| Compound | Space group | System | Theory | Remark | Result |
|---|---|---|---|---|---|
| (0001) slab in vacuum with 6 cation layers cleaved from bulk wurtzite AlN (space group P6_3mc) | - | 2×2 slab, positive and negative faces covered with NH2⁻ and H⁺, respectively, at 3 per 33 Å² each | r2SCAN+rVV10 | not checked against measurements | layer-averaged bond length for cation layer 1 (layer 1 at the positive polar face) 1.902 Å; layer-averaged bond length for cation layer 2 (layer 1 at the positive polar face) 1.891 Å; layer-averaged bond length for cation layer 3 (layer 1 at the positive polar face) 1.890 Å; layer-averaged bond length for cation layer 4 (layer 1 at the positive polar face) 1.890 Å; layer-averaged bond length for cation layer 5 (layer 1 at the positive polar face) 1.891 Å; layer-averaged bond length for cation layer 6 (layer 1 at the positive polar face) 1.876 Å |
| HF on suspended monolayer hexagonal BN | - | associative (non-dissociative) adsorption at 0.74 nm⁻² | ωB97M-V//r2SCAN+rVV10 | not checked against measurements | adsorption energy (negative if bound) -0.19 eV |
| N adlayer on the Ru(10-15) surface | - | lateral cell area: 1.35 nm² | optB88-vdW//rev-vdW-DF2 | - | E_form per adsorbate (mean, 0.7 nm⁻², N2(g) reference) -1.10 eV; E_form per adsorbate (mean, 3.0 nm⁻², N2(g) reference) -0.91 eV; E_form per adsorbate (mean, 5.9 nm⁻², N2(g) reference) -0.74 eV; E_form per adsorbate (mean, 8.9 nm⁻², N2(g) reference) -0.49 eV; E_form per adsorbate (mean, 11.8 nm⁻², N2(g) reference) -0.25 eV |
| β-ZrF4(100) with one added ZrF4 unit | - | reaction Zr* + 4 F* + 4 CH4(g) → Zr(CH3)4(g) + 4 HF(g) at the added Zr atom (originally bonded to 6 F), 1.54 nm² cell | HSE06-D3(BJ)//r2SCAN+rVV10 | r2SCAN+rVV10 missed its lab check on which materials etch | energy of the overall reaction per atom removed 11.15 eV |
| cubic Pt2ZrIn | Fm-3m, cubic | geometry optimized at the r²SCAN level | DFT (r2SCAN) | the lattice has imaginary phonons at 295 K in one or more functionals | Sharvin conductance per unit area through the (001) plane 0.686 ×10¹⁵ S/m²; Sharvin conductance per unit area through the (110) plane 0.748 ×10¹⁵ S/m²; Sharvin conductance per unit area through the (111) plane 0.804 ×10¹⁵ S/m² |
| MgO | Fm-3m | interstitial N | hybrid DFT (HSE06) | a lower state may be missing; a further charge may be stable; the carriers may be the host's own; a charge may not be stable; this method missed its lab check | highest stable charge q 3 e |
| a-SiO2 (4.1 OH/nm²) | - | HfCl4 adsorbed on a full inhibitor layer of butyl(dimethylamino)dimethylsilane (bound by SiMe2(nBu)(NMe2) + H* → SiC6H15* + C2H7N; 2.1 per nm²), less one molecule per cell,, slab cell with a surface area of 1.45 nm² | transition-state theory on rev-vdW-DF2//r2SCAN+rVV10 | not checked against measurements; one patch of a glass that a learned potential made; the slab has a lower form; with estimated vibrations | Arrhenius E_des for intact molecular desorption at 250 °C 0.77 eV; log10 of the molecular desorption rate constant in s⁻¹ at 150 °C 8.5; log10 of the molecular desorption rate constant in s⁻¹ at 250 °C 10.3; log10 of the molecular desorption rate constant in s⁻¹ at 350 °C 11.5 |
| amorphous In2O3 | - | O atom (neighbours In at 2.16 Å (which has 5 O), In at 2.16 Å (5 O), In at 2.23 Å (5 O), In at 2.28 Å (5 O); 2.29 Å from the defect) at an O vacancy (charge +2; the missing O was bonded to 4 In; nearest metals In at 2.2 Å, In at 2.4 Å, In at 2.4 Å, In at 2.7 Å and In at 4.0 Å) | LAK ΔSCF on r2SCAN geometries | not checked against measurements; a learned potential made the glass; without the cell's charged background, about 0.2 eV higher per unit of positive charge | O 1s core-level binding energy shift relative to the O average in the defect-free film 0.65 eV |
| gaseous SnCl3(OtBu) | - | name: (tert-butoxo)trichlorotin | ωB97M-V without VV10//ωB97X-D3(BJ) | not checked against measurements | mean electronic polarisability at zero frequency 19.6 Å³ |
| cubic Ir | Fm-3m, cubic | Ag diffusion by exchange with a vacancy, occupying the Ir lattice site, associated with a missing Ir atom | RPBE on r2SCAN geometries | not checked against measurements | migration barrier in all three dimensions 2.37 eV; highest saddle-point energy for solute jumps, relative to the most stable solute–vacancy pair 0.97 eV; Eb(solute–vacancy), with Eb > 0 for attraction 0.18 eV |
| alpha-GaN | - | Ga-on-N antisite, net spin moment: 3 μB for charge +1, 2 μB for charge 0 | HISS | such barriers missed their lab check, and real ones can be far lower | non-radiative electron-capture barrier by Marcus theory, starting from charge state +1 0.35 eV; classical hole-capture energy barrier from the crossing of the configuration-coordinate curves, initial charge 0 1.93 eV; non-radiative hole-capture barrier by Marcus theory, starting from charge state 0 1.42 eV |
| wurtzite GaN co-doped with Zn (16.7% of cation sites) and Zr (16.7% of cation sites) | - | (0001) film, +2% biaxial strain, one Ga32Zn8Zr8N48 SQS | r2SCAN+rVV10 | this method missed its lab check | ε∞ (E ⊥ c) 6.21; ε∞,∥ 6.30 |
| an isolated pair of neutral Ne and Mg atoms | - | lowest electronic state found, relative to the separate atoms | scalar-relativistic LDA | not checked against measurements | V(r = 0.35 Å) 836.2 eV; V(r = 0.4 Å) 590.3 eV; V(r = 0.45 Å) 429.1 eV; V(r = 0.5 Å) 321.5 eV; V(r = 0.6 Å) 197.6 eV; V(r = 0.7 Å) 135.9 eV |
| Zn_3 on single-layer WSe2 | - | energetically preferred flat adsorption geometry | r2SCAN+rVV10 | - | shortest Zn-Zn bond length in the cluster 2.65 Å; shortest distance to a surface Se atom 3.13 Å; Σq_Bader over the cluster atoms 0.18 e; net Hirshfeld spin moment of the cluster 0.0 μB; cluster–support adhesion energy, E_adh (gas-phase cluster fixed in the adsorbed geometry as reference, positive for binding) 0.84 eV |
| Al/Ta co-substituted Pca2₁ Hf0.5Zr0.5O2 (Al on 6.25% of cation sites, Ta on 6.25% of cation sites) | - | fully relaxed Hf14Zr14Al2Ta2O64 supercell, one special quasi-random structure | DFT (PBEsol) | not checked against measurements | a-axis lattice constant 5.243 Å; b 4.996 Å; unit-cell dimension along the c axis 5.032 Å |
| Si4O5N2-on-silicon system with (001) substrate orientation | - | O atom (bonded to 2 Si at 1.63 to 1.64 Å with an angle of 139°; 2.6 Å from the defect's centre; 1.4 Å into the amorphous Si4O5N2 from the interface) at an O vacancy (charge 0; 1.3 Å into the amorphous Si4O5N2 from the interface) in a stack | PBEsol ΔSCF on HSE06 geometries | atoms' shifts narrowly missed their lab check; one small model of the interface | O 1s core-level shift (CLS) referenced to the same atom in the defect-free cell -0.25 eV; O 1s initial-state shift referenced to the same atom without the defect -0.08 eV; final-state term of ΔEB(O 1s) relative to the same atom in the defect-free model -0.17 eV |
| the reaction CH3CCC(CH3)O* → CH3C(O)CCCH2* + H* on Ru/Si-terminated CsCl-type RuSi(110) | - | - | rev-vdW-DF2 | - | length of the breaking C-H bond in the transition state 1.66 Å; ν‡ (magnitude of the imaginary frequency, fixed slab) 716 cm^-1; Bader charge on the adsorbate in the transition state (net) -1.67 e; E_ZPE(TS) − E_ZPE(IS) -0.13 eV |
| gaseous GeClI3 | - | name: chlorotriiodogermane | r2SCAN-D4//ωB97X-D3(BJ) | this method's mean absolute error is over its lab check's limit | IE_v 9.07 eV |
| polar orthorhombic (Pca21) ZrO2 with Ti on 6.25% of the cation sites | - | (111) film, +2% biaxial strain, one Zr30Ti2O64 SQS | r2SCAN+rVV10 | - | average QTAIM atomic charge of Ti 2.35 e; average QTAIM atomic charge of Zr 2.69 e; average QTAIM atomic charge of O -1.34 e |
| the gas-phase reaction [InCl2I]2 → 2 InCl2I | - | - | ωB97M-V//PBE0-D3(BJ) | - | 298 K dissociation enthalpy 123.0 kJ/mol; ΔrG (298 K, 1 bar) 68 kJ/mol; ΔrG (500 K, 1 bar) 28 kJ/mol; ΔrG (700 K, 1 bar) -11 kJ/mol |
| gas-phase dissociative electron attachment e⁻ + SiMe2(SMe) → SiMe(SMe) + CH3⁻ | - | - | PBE0-D3(BJ)//ωB97X-D3(BJ) | not checked against measurements | Eth (thermochemical, 0 K) 2.34 eV |
| amorphous Si3N4 with 4.3 NH2 and 4.3 NH per nm² | - | bis(ethylcyclopentadienyl)ruthenium adsorbed on a full inhibitor layer of dichlorodimethylsilane (bound by SiMe2Cl2 + H* → SiC2H6Cl* + HCl; 2.6 per nm²), 1.16 nm² cell, gas at 10 Pa | transition-state theory on HSE06-D3(BJ)//r2SCAN+rVV10 | not checked against measurements; one patch of a glass that a learned potential made; the slab has a lower form; with estimated vibrations | log10 of the equilibrium site occupancy (fraction of sites) by the intact molecule at 250 °C, neglecting reactions -6.6 |
| 2H-MoSe2 (P63/mmc) with As on 1.56% of the Se sites (5.0×10²⁰ cm⁻³) | - | bulk layered crystal, periodic array of neutral dopants, at the undoped r2SCAN+rVV10 lattice, no spin-orbit coupling | LAK on r2SCAN+rVV10 geometries | not checked against measurements; the sampled k-points may miss some valleys | EV − EF 0.211 eV; CBM position above EF 1.233 eV |
| one rhodium atom on an unsupported, defect-free monolayer of GaSe | - | - | RPBE on r2SCAN+rVV10 geometries | not checked against measurements | penetration barrier through the sheet from the most stable site 2.10 eV |